Task: estimate the r2SCAN+rVV10 result for ZrS2 (space group R-3m, No. 166).
Answer: mean atomic volume 23.4 Å3/atom